PBEsol on rescaled r2SCAN geometries predicts that a freestanding (001) thin film (t = 1.18 nm) of NbAs [I4_1md, No. 109] (8 atomic layers, unlike faces with the top one Nb-terminated) (remark: not checked against measurements) has an energy per atom relative to the bulk crystal at 0 K of 0.405 eV per atom and an excess energy per unit nominal surface area at 0 K of 2.19 J m⁻².
RPBE on rescaled r2SCAN geometries gives a free-standing 0.69 nm thick (111) film of Al [Fm-3m] (3 atomic layers) (remark: not checked against measurements) an energy per atom relative to the bulk crystal at 0 K of 0.212 eV per atom and an excess energy per unit nominal surface area at 0 K of 0.71 J m⁻².
DFT-r2SCAN predicts that a freestanding (110) thin film (t = 1.42 nm) of NiAl [Pm-3m, No. 221] (7 atomic layers) (remark: not checked against measurements) has an energy per atom relative to the bulk crystal at 0 K of 0.185 eV per atom and an excess energy per unit nominal surface area at 0 K of 1.79 J m⁻².
PBEsol on rescaled r2SCAN geometries gives a free-standing 2.34 nm thick (010) film of NiSi [Pnma] (14 atomic layers) (remark: not checked against measurements) an energy per atom relative to the bulk crystal at 0 K of 0.135 eV per atom and an excess energy per unit nominal surface area at 0 K of 2.14 J m⁻².
PBEsol on rescaled r2SCAN geometries gives a freestanding nanowire (growth direction [0001], diameter 0.62 nm) of TaN [P-6m2, No. 187] (8 atoms per repeat, as Ta4N4) (remark: not checked against measurements; partly reconstructed from the ideal cut) an energy per atom relative to the bulk crystal at 0 K of 1.165 eV per atom and an excess energy per unit nominal surface area at 0 K of 2.69 J m⁻².
RPBE on rescaled r2SCAN geometries gives a freestanding nanowire (growth direction [100], diameter 0.95 nm) of RuAl [Pm-3m, No. 221] (16 atoms per repeat, as Al8Ru8) (remark: not checked against measurements) an energy per atom relative to the bulk crystal at 0 K of 0.835 eV per atom and an excess energy per unit nominal surface area at 0 K of 2.34 J m⁻².
DFT-r2SCAN predicts that a freestanding (111) thin film (t = 1.74 nm) of CoSi2 [Fm-3m, No. 225] (17 atomic layers, both faces Si-terminated and cut 1.53 Å above the next Si layer) (remark: not checked against measurements) has an energy per atom relative to the bulk crystal at 0 K (excess atoms referenced to diamond-structure Si) of 0.184 eV per atom and a 0 K surface excess energy per nominal area with a diamond-cubic silicon reservoir for off-stoichiometric atoms of 2.05 J m⁻².
PBEsol on rescaled r2SCAN geometries predicts that a free-standing 0.21 nm thick (0001) film of VSi2 [P6222] (1 atomic layer) (remark: not checked against measurements) has an energy per atom relative to the bulk crystal at 0 K of 1.720 eV per atom and an excess energy per unit nominal surface area at 0 K of 2.33 J m⁻².
DFT-r2SCAN predicts that a freestanding (001) thin film (t = 0.78 nm) of MoSi2 [I4/mmm, No. 139] (6 atomic layers, both faces Si-terminated and cut 1.29 Å above the next Mo layer) (remark: not checked against measurements) has an energy per atom relative to the bulk crystal at 0 K of 0.515 eV per atom and an excess energy per unit nominal surface area at 0 K of 2.41 J m⁻².
DFT-PBEsol predicts that a free-standing 0.66 nm diameter [110] nanowire of CoAl [Pm-3m] (12 atoms per repeat, as Al6Co6) (remark: not checked against measurements) has an energy per atom relative to the bulk crystal at 0 K of 1.306 eV per atom and an excess energy per unit nominal surface area at 0 K of 3.05 J m⁻².
RPBE on rescaled r2SCAN geometries gives a freestanding nanowire (growth direction [110], diameter 1.83 nm) of RhAl [Pm-3m, No. 221] (84 atoms per repeat, as Al42Rh42) (remark: not checked against measurements) an energy per atom relative to the bulk crystal at 0 K of 0.382 eV per atom and an excess energy per unit nominal surface area at 0 K of 2.07 J m⁻².
DFT-r2SCAN gives a freestanding (0001) thin film (t = 0.55 nm) of Pd2Si [P-62m, No. 189] (3 atomic layers, both faces Pd/Si-terminated and cut 1.75 Å above the next Pd/Si layer) (remark: not checked against measurements) an energy per atom relative to the bulk crystal at 0 K (excess atoms referenced to diamond-structure Si) of 0.487 eV per atom and a 0 K surface excess energy per nominal area with a diamond-cubic silicon reservoir for off-stoichiometric atoms of 1.50 J m⁻².